DFT results

| Compound | Symmetry | Case | Theory | Remark | Surface energy γ [J/m²] |
|---|---|---|---|---|---|
| Pt6Cu5Al | Cmmm | (010) surface, 5.9 Å film | r2SCAN meta-GGA | - | 1.99 |
| V₆Fe₇(101̄1) surface | No. 166 | film thickness 3.9 Å | r2SCAN+rVV10 | doubtful: it includes the strain energy of another functional's geometry | 2.75 |
| ordered YIn₀.₂Al₀.₈(1 1 0) surface | No. 123 | film thickness 7.6 Å | HSE06 hybrid DFT | doubtful: it includes the strain energy of another functional's geometry | 1.16 |
| Y3Ru2Ge4 | C2/m | (010) surface, 6.4 Å film | N12 | doubtful: it includes the strain energy of another functional's geometry | 1.63 |
| Co₅Pd₂(0 0 1) surface | No. 12 | film thickness 15.1 Å | MEAM (force field) | - | 2.17 |
| KTlCl₂(112̄0) surface | No. 160 | film thickness 6.5 Å | DFT (PBEsol) | - | 0.18 |
| PtAuSn₄(1 0 1) surface | No. 123 | film thickness 11.4 Å | r2SCAN meta-GGA | - | 0.44 |
| BaSr₂Sc₂O₆(1 0 1) surface | No. 139 | film thickness 12.0 Å | SCAN+rVV10 | doubtful: it includes the strain energy of another functional's geometry | 0.88 |